surface reaction Cu(CH₃)* + H* = Cu* + CH₄* on the (111) facet of Cu by rev-vdW-DF2 (remark: this method missed its lab check; the saddle is only one stage's, and another may be higher; DFT didn't follow the whole path) => reaction barrier referenced to the separately adsorbed reactants 0.74 eV
gaseous SiCl2(OH2)⁻, doublet, in loosely held pieces, anion of: aquadichlorosilicon by ωB97X-D3(BJ) => charge on the Si atom from Hirshfeld population analysis (HPA) -0.25 e, Hirshfeld charge per Cl atom -0.31 e, net Hirshfeld spin population at the Si site 0.83, Hirshfeld spin population on each Cl atom 0.08
CuAl₂ in I4/mcm, Re_Al defect by DFT (PBEsol) (remark: not checked against measurements) => relative formation energy of Re (most stable site = 0) under extreme Cu-rich conditions, at which a native defect forms at no energy cost 0.00 eV, relative formation energy of Re (most stable site = 0) under extreme Al-rich conditions, at which a native defect forms at no energy cost 1.32 eV, formation energy relative to the most stable Re site, at the midpoint of the chemical potential range 0.65 eV
atomic oxygen on Ru(10-10), O at 1.4 at./nm², strongest binding site by rev-vdW-DF2 => lowest of the three vibrational frequencies of O (host atoms fixed) 306 1/cm, ν_mid(O) (middle of 3 modes, fixed host) 314 1/cm, highest of the three vibrational frequencies of O (host atoms fixed) 514 1/cm
a-InGaZnO₄ model prepared by cooling at 3 K/ps, O atom (bonded to 1 In, 1 Ga and 2 Zn; 2.76 Å from the defect) at an O vacancy (charge +2; the missing O was bonded to 1 In, 1 Ga and 2 Zn; nearest metals Zn at 2.1 Å, Zn at 2.3 Å, In at 2.5 Å, Zn at 3.0 Å and Ga at 3.1 Å) by HSE06 on r²SCAN geometries (remark: such values missed their lab check; a learned potential made the glass; includes a lasting rearrangement of the glass) => oxygen-17 quadrupolar coupling C_Q -2.37 MHz
reaction Al(CH3CH(CH2)CH3)(acac)* → Al(acac)* + CH3CH(CH2)CH3* on Al-terminated RuAl(100), acac: acetylacetonate by r²SCAN+rVV10//rev-vdW-DF2 (remark: this method puts whole depositions too far uphill) => reaction energy at infinite separation of the adsorbed species 1.21 eV
gas-phase reaction LaCp3(AsH3) → LaCp3 + AsH3 by a collision-limit estimate on ωB97M(2)//PBE0-D3(BJ) (remark: not checked against measurements) => maximum possible log10 k∞ at 200 °C, k∞ in s⁻¹ 12.2, maximum possible log10 k∞ at 300 °C, k∞ in s⁻¹ 13.1
B1 ScAs, r²SCAN geometry by r2SCAN meta-GGA => vF (Fermi-surface average) 7.22 ×10⁵ m/s